Crystal; Symmetry; Case; Theory; Remark; Result
GeSi2N4; Pm; Se substituting for N (site 4 of 8), 1 in 16; PBEsol; -; "lattice parameter a 8.067 Å; lattice parameter b 3.018 Å; length of lattice vector c 7.883 Å; mean dopant–neighbour distance over the 3 closest atoms 2.282 Å; relative variation of the volume per atom 5.035 %"
InGa₄P₂As₃; R3m; lead-on-indium substitution, 1-in-4 replacement; WC; doubtful: it includes the strain energy of another functional's geometry; substitution energy E_sub 1.32 eV
Pt2GeSi; Pmma; (100) surface, 7.4 Å film; PBEsol; doubtful; work function Φ 5.00 eV
GeSi3; Cm; P substituting for Si (site 4 of 6), 8.33% P; PBE; -; "lattice parameter a 14.43 Å; lattice parameter b 3.908 Å; length of lattice vector c 6.778 Å; mean dopant–neighbour distance over the 4 closest atoms 2.406 Å; relative variation of the volume per atom -0.643 %"